DFT results

Compound	Space group	Functional	Remark	Result
Ag1 Cd1 Zr4	#123	PBEsol	-	average DOS within approximately ±0.2 eV of the Fermi level 0.929 states/eV per atom; Voigt–Reuss–Hill shear modulus 31.29 GPa; VRH Young's modulus 84.63 GPa; elastic stiffness coefficient c$_{11}$ 135.2 GPa; elastic stiffness coefficient c$_{12}$ 49.61 GPa; elastic stiffness coefficient c$_{13}$ 96.47 GPa
Al1 Ta1 W6	#123	r²SCAN	doubtful	average DOS within approximately ±0.2 eV of the Fermi level 0.693 states/eV per atom
Al3 Cu1 Y2	#8	HSE12s	-	average DOS within approximately ±0.2 eV of the Fermi level 0.561 states/eV per atom
V2MoCr	Fm-3m	PBEsol+SOC	-	average DOS within approximately ±0.2 eV of the Fermi level 0.837 states/eV per atom